Relaxed structures from a DFT study of Ti on Y's site in Y2O3 (Ia-3)

They can include metastable forms and reference structures, such as a clean host or a free molecule. Learned potentials proposed many of the starting structures, and made any amorphous part.

A periodic cell (O96TiY63, charge -1, net moment 2 μB), relaxed in HSE06:
160
Lattice="0 -10.6089 -10.6089 -10.6089 10.6089 0 10.6089 0 -10.6089" pbc="T T T"
Ti 0.003 -0.002 -21.213
O 6.69 -6.702 -20.242
O 9.767 -9.351 -19.924
O 1.348 -0.991 -19.795
Y 7.666 -5.399 -18.64
Y -2.251 -0.034 -18.61
Y -0.064 2.701 -18.294
Y 5.317 -2.669 -18.227
O 3.924 -4.262 -17.408
O 1.377 1.044 -17.401
O 6.357 -6.809 -17.311
O 9.231 -6.297 -17.297
O 1.047 -3.805 -17.303
O -1.035 -1.495 -17.31
O 6.801 -3.932 -16.965
O 3.809 -1.379 -16.967
O -1.496 1.388 -17.007
Y 5.311 -10.603 -15.919
Y 7.967 -7.602 -15.92
Y 5.322 -5.301 -15.933
Y 2.654 -3 -15.917
Y -2.648 -2.299 -15.921
Y 0.005 0.015 -15.934
Y 5.304 -0.002 -15.913
Y 2.636 2.307 -15.931
Y 0.01 5.312 -15.889
O 3.816 -6.686 -14.87
O -1.487 -3.922 -14.877
O 1.485 -1.381 -14.871
O -3.812 1.378 -14.867
O 9.122 -3.906 -14.84
O 4.259 -3.82 -14.535
O -4.264 -1.489 -14.538
O 6.352 -1.489 -14.529
O 1.038 1.488 -14.532
O -1.04 3.814 -14.505
O 3.917 -9.564 -14.414
O 6.689 -6.35 -14.43
O 1.378 -4.262 -14.423
O -1.383 -1.043 -14.43
O 3.923 1.044 -14.425
Y 5.304 -7.954 -13.613
Y -0.005 -2.661 -13.604
Y -2.308 -5.309 -13.267
Y 2.988 -5.316 -13.254
Y -3.004 -0.002 -13.264
Y 2.304 -0.002 -13.265
Y -2.301 5.303 -13.259
Y 7.636 0.008 -13.22
Y -0.013 -7.991 -12.884
Y 5.304 -2.653 -12.916
Y -5.321 -2.648 -12.913
Y -0.001 2.649 -12.906
O 1.372 -6.384 -12.088
O -3.94 -4.251 -12.113
O 6.688 -4.259 -12.102
O -6.714 -1.033 -12.098
O 3.924 -1.044 -12.097
O -1.383 1.039 -12.098
O 1.375 4.257 -12.096
O 4.259 -6.801 -11.99
O -1.058 -3.832 -11.985
O 1.042 -1.492 -11.99
O -4.262 1.489 -11.989
O 6.373 1.494 -11.982
O 4.24 3.815 -11.997
O -1.039 6.782 -11.985
O -1.507 -6.711 -11.722
O 3.814 -3.929 -11.653
O -3.828 -1.377 -11.658
O 6.788 -1.385 -11.651
O 1.492 1.377 -11.652
O 1.425 -9.273 -11.583
O -1.491 3.92 -11.642
Y 2.639 -7.632 -10.601
Y -2.656 -2.997 -10.613
Y -7.996 -2.259 -10.616
Y 2.648 -2.313 -10.606
Y -5.309 -0.002 -10.605
Y 0.001 -0.002 -10.608
Y 5.327 0.013 -10.617
Y -2.653 2.299 -10.608
Y 2.651 3.002 -10.609
Y -5.302 5.303 -10.61
Y -0.002 5.301 -10.606
Y 5.281 5.314 -10.613
Y -2.631 7.623 -10.619
Y -0.067 -5.378 -10.543
Y 8.066 2.317 -10.523
O 1.479 -3.929 -9.553
O -1.493 -1.363 -9.572
O -6.777 1.379 -9.565
O 3.826 1.379 -9.57
O -3.807 3.924 -9.567
O 1.491 6.698 -9.575
O -1.418 9.23 -9.639
O 1.119 -6.794 -9.217
O -4.258 -3.826 -9.242
O -6.368 -1.495 -9.235
O 4.262 -1.489 -9.228
O -1.04 1.493 -9.227
O 1.036 3.816 -9.227
O -4.252 6.802 -9.231
O -1.387 -4.195 -9.112
O 1.385 -1.038 -9.123
O -3.92 1.041 -9.121
O 6.733 1.038 -9.115
O -6.664 4.264 -9.114
O 3.896 4.26 -9.119
O -1.378 6.359 -9.12
Y 0.004 -2.65 -8.303
Y -5.302 2.653 -8.305
Y 5.313 2.652 -8.326
Y 0.016 7.987 -8.349
Y 2.314 -5.3 -7.953
Y -7.639 0.013 -7.974
Y -2.301 -0.001 -7.955
Y 3.008 0.001 -7.96
Y -2.997 5.311 -7.96
Y 2.297 5.312 -7.957
Y 0.001 2.652 -7.604
Y -5.3 7.959 -7.609
O -3.924 -1.045 -6.799
O 1.383 1.041 -6.792
O -1.379 4.261 -6.802
O -6.68 6.359 -6.787
O -3.91 9.561 -6.806
O 1.053 -3.799 -6.668
O -1.041 -1.482 -6.683
O -6.351 1.493 -6.69
O 4.259 1.488 -6.686
O -4.256 3.817 -6.689
O -9.132 3.931 -6.355
O 3.815 -1.375 -6.345
O -1.486 1.382 -6.349
O 1.491 3.924 -6.349
O -3.811 6.685 -6.349
Y -2.657 -2.313 -5.308
Y -0.001 -0.001 -5.3
Y 2.656 2.301 -5.3
Y -2.652 3 -5.303
Y -5.308 5.301 -5.304
Y -0.001 5.305 -5.307
Y -7.959 7.621 -5.289
O -3.804 1.377 -4.252
O -6.799 3.925 -4.267
O 1.487 -1.371 -4.221
O 1.043 1.494 -3.914
O -1.041 3.804 -3.939
O -6.347 6.794 -3.927
O -1.382 -1.033 -3.822
O -3.929 4.257 -3.822
O -9.227 6.383 -3.78
Y -0.02 -2.62 -2.969
Y -5.295 2.645 -2.988
Y -7.614 5.307 -2.653
Y 2.263 0.027 -2.612
O -1.324 0.974 -1.412
O -9.674 9.226 -1.307
O -6.828 6.707 -1.061

A periodic cell (O96TiY63, net moment 1 μB), relaxed in HSE06:
160
Lattice="0 -10.6089 -10.6089 -10.6089 10.6089 0 10.6089 0 -10.6089" pbc="T T T"
O 6.808 -6.696 -20.174
O 9.659 -9.213 -19.895
O 1.323 -0.95 -19.822
Y 7.61 -5.306 -18.569
Y -2.26 -0.016 -18.605
Y 5.295 -2.649 -18.223
Y 0.015 2.629 -18.241
O 9.235 -6.359 -17.416
O 3.924 -4.258 -17.403
O 1.383 1.04 -17.394
O 6.352 -6.793 -17.295
O 1.045 -3.802 -17.305
O -1.038 -1.491 -17.318
O 6.791 -3.922 -16.962
O 3.803 -1.375 -16.968
O -1.487 1.377 -16.993
Y 7.961 -7.613 -15.924
Y 5.306 -5.304 -15.913
Y 2.65 -3 -15.915
Y -2.652 -2.302 -15.925
Y -0.001 0 -15.916
Y 2.655 2.303 -15.912
O 3.816 -6.686 -14.867
O -1.492 -3.927 -14.871
O 9.119 -3.918 -14.866
O 1.485 -1.381 -14.87
O -3.811 1.378 -14.872
O 4.257 -3.818 -14.531
O -4.261 -1.493 -14.537
O 6.354 -1.49 -14.528
O 1.042 1.487 -14.532
O -1.043 3.812 -14.537
O 3.914 -9.565 -14.411
O 6.688 -6.352 -14.427
O 1.378 -4.262 -14.421
O -1.383 -1.045 -14.434
O 3.928 1.043 -14.421
Y 5.304 -7.96 -13.609
Y -0.003 -2.655 -13.613
Y -2.301 -5.316 -13.262
Y 2.996 -5.316 -13.258
Y -3.003 -0.004 -13.264
Y 2.302 -0.001 -13.262
Y -2.303 5.302 -13.264
Y 7.632 -0.015 -13.239
Y -0.016 -7.996 -12.87
Y -5.315 -2.653 -12.911
Y 5.303 -2.655 -12.913
Y 0.001 2.652 -12.911
O 1.378 -6.383 -12.098
O -3.927 -4.262 -12.102
O 6.691 -4.256 -12.1
O -6.708 -1.039 -12.1
O 3.923 -1.042 -12.097
O -1.381 1.041 -12.101
O 1.381 4.26 -12.094
O 4.251 -6.807 -11.984
O -1.044 -3.824 -11.993
O 1.042 -1.492 -11.991
O -4.26 1.484 -11.99
O 6.384 1.488 -11.987
O 4.263 3.811 -11.987
O -1.04 6.784 -11.992
O 3.812 -3.928 -11.653
O -3.824 -1.384 -11.654
O 6.785 -1.383 -11.65
O 1.492 1.381 -11.651
O -1.487 3.922 -11.651
O 1.397 -9.286 -11.559
O -1.491 -6.709 -11.648
Y 2.63 -7.632 -10.594
Y 0.001 -5.307 -10.611
Y 5.305 -5.305 -10.61
Y -2.654 -3.004 -10.613
Y -7.995 -2.261 -10.626
Y 2.653 -2.302 -10.609
Y -5.306 -0.002 -10.609
Y 0.001 0 -10.61
Y 5.307 0.001 -10.61
Y -2.652 2.301 -10.61
Y 7.996 2.26 -10.593
Y 2.655 3.003 -10.606
Y 0 5.306 -10.608
Y -2.629 7.631 -10.625
O -1.396 9.286 -9.66
O 1.488 -3.923 -9.568
O -1.491 -1.382 -9.568
O -6.783 1.382 -9.569
O 3.825 1.383 -9.565
O -3.811 3.927 -9.566
O 1.492 6.708 -9.571
O 1.041 -6.784 -9.227
O -4.262 -3.812 -9.232
O -6.382 -1.488 -9.232
O 4.261 -1.485 -9.229
O -1.041 1.491 -9.228
O 1.045 3.824 -9.226
O -4.25 6.807 -9.235
O -1.38 -4.261 -9.125
O 1.382 -1.042 -9.118
O -3.922 1.041 -9.122
O 6.709 1.038 -9.119
O -6.69 4.256 -9.119
O 3.928 4.261 -9.117
O -1.377 6.383 -9.121
Y 0 -2.653 -8.308
Y -5.302 2.654 -8.306
Y 5.316 2.652 -8.308
Y 0.017 7.995 -8.349
Y 2.304 -5.303 -7.955
Y -7.631 0.015 -7.98
Y -2.301 0 -7.957
Y 3.004 0.003 -7.955
Y -2.995 5.315 -7.961
Y 2.302 5.315 -7.957
Y 0.004 2.654 -7.606
Y -5.302 7.959 -7.61
O -3.927 -1.044 -6.798
O 1.384 1.044 -6.785
O -1.377 4.262 -6.798
O -6.687 6.352 -6.792
O -3.913 9.564 -6.808
O 1.044 -3.812 -6.682
O -1.041 -1.488 -6.687
O -6.353 1.49 -6.692
O 4.262 1.492 -6.682
O -4.256 3.818 -6.688
O -9.118 3.918 -6.354
O -3.815 6.685 -6.352
O 3.812 -1.378 -6.347
O -1.484 1.38 -6.349
O 1.493 3.927 -6.348
Y 0.001 -5.305 -5.305
Y -2.654 -2.304 -5.307
Y -5.304 0 -5.305
Y 0.002 -0.001 -5.303
Y 5.305 0 -5.305
Y 2.653 2.301 -5.294
Y -2.649 2.999 -5.304
Y -5.305 5.303 -5.306
Y 0.001 5.304 -5.305
Y -7.96 7.613 -5.295
O -3.801 1.374 -4.251
O -6.79 3.921 -4.257
O 1.489 -1.378 -4.227
O 1.039 1.49 -3.901
O -1.044 3.801 -3.914
O -6.351 6.793 -3.924
O -1.382 -1.041 -3.825
O -3.923 4.257 -3.816
O -9.234 6.358 -3.803
Y -0.014 -2.63 -2.978
Y -5.293 2.648 -2.996
Y -7.609 5.305 -2.65
Y 2.261 0.016 -2.614
O -1.322 0.95 -1.397
O -9.658 9.212 -1.324
O -6.807 6.695 -1.045
Ti 0 0 0
Y -5.304 5.304 -0.001
